Crystal  Symmetry  Method  Volume [Å³/atom]
strontium lead telluride (SrPb5Te6)  C2/m, monoclinic  DFT-PBEsol  34.0